Ru4HgPb (P-6m2) | MACE-MPA-0 (machine-learned potential) | E_f 0.74 eV per atom
TiGe (F-43m) | GGA-PBE | calculated direct band gap 0.228 eV